| crystal | symmetry | theory | result |
|---|---|---|---|
| MgGa2O4 | P213 | HSE06 | HSE06 electron DOS mass 0.30 m_0; n-type Fermi surface complexity factor N_v*K* from HSE06 1; smallest principal electron effective mass (HSE06) 0.30 m_0; maximum eigenvalue of the electron effective mass tensor at the HSE06 level 0.30 m_0; HSE06 minimum direct CB1–CB2 splitting near the CBM 2.85 eV; assured electron Fermi-surface complexity factor N_v*K* at the HSE06 level 1 |
| cubic CsBa₂Pd₂Si₁₅ | F4̄3m | r²SCANh | net magnetization 0.00 μ_B/atom |
| Mo5Si3C | P63/mcm | r2SCAN | net magnetization 0.00 μ_B/atom |
| cubic strontium molybdate(IV) | Pm3̄m | LDA | bulk modulus 219 GPa |